DFT results

Formula	Space group	Theory	Density of states within about 0.2 eV of the Fermi level [states/eV per atom]	Mean Fermi velocity [10⁵ m/s]
TiVSi2	Pmmm	DFT-LDA	0.682	3.888